Calculated properties

* RbSmTe2 (space group R-3m): r²SCAN+rVV10 bulk over shear modulus 1.65, longitudinal sound speed 3.23 km/s, transverse sound speed 1.87 km/s, mean sound speed 2.07 km/s, Debye temperature 184 K, minimum lattice thermal conductivity 0.34 W/(m K)